First-principles data

The reaction [C5H7O2]* + Ru(dmpd)2 → dmpd* + [C5H7O2]Ru(dmpd) (Ru(dmpd)2 = bis(2,4-dimethylpentadienyl)ruthenium) at a full inhibitor layer of acetylacetone (enol) (bound by Hacac + NH2* → C5H7O2* + NH3; 3.4 per nm²) on a-Si₃N₄ surface bearing 4.3 NH₂ groups and 4.3 NH groups per nm² (1.16 nm² cell, gas at 10 Pa) was studied in transition-state theory on r2SCAN+rVV10 (remark: not checked against measurements; from a constrained structure, not a true saddle; its edge-sharing tetrahedra may be unusually reactive; one patch of a glass that a learned potential made; the slab has a lower form; with estimated vibrations), where its Arrhenius activation energy of the reaction from the adsorbed state (250 °C) equals 7.77 eV, its log10 of the prefactor of the reaction from the adsorbed state in s⁻¹ (250 °C) equals 12.9, its log10 of the rate constant of the reaction from the adsorbed state in s⁻¹ (250 °C) equals -62.0 and its log10 of the reaction probability per collision (250 °C) equals -75.4. Within RPBE-D3//r2SCAN+rVV10, the CF₄/Cu₂O(111) adsorption system with a bare substrate (coverage 0.81 per nm², intact) (remark: not checked against measurements; the surface is metastable, as it has a lower form) is found to have an adsorption energy (negative if bound) of -0.16 eV. Within r2SCAN+rVV10, the reaction Ru(C6H6)(chd) → C12H13Ru* + H* (by C-H scission; Ru(C6H6)(chd) = (benzene)(1,3-cyclohexadiene)ruthenium) on amorphous MoO3 with 4.1 OH per nm² (a model of molybdenum's native oxide) (1.46 nm² cell) (remark: its electronic state is in doubt; one patch of a glass that a learned potential made) is found to have a Bader charge of the reacting C atom at the transition state of 0.33 e and a Bader charge of the reacting H atom at the transition state of 0.40 e. An O atom (bonded to 2 Si at 1.64 to 1.65 Å with an angle of 141°; 0.3 Å into the Si0.75Ge0.25 from the interface) in a stack of film of SiO₂ on (001) Si₀.₇₅Ge₀.₂₅ fully strained to Si was studied in r2SCAN ΔSCF on HSE06 geometries (remark: atoms' shifts narrowly missed their lab check; one small model of the interface; the alloy is an ordered stand-in; includes this model's interface dipole), where its core-level O 1s binding-energy shift (relative to the mean line inside the amorphous SiO2) equals -1.34 eV.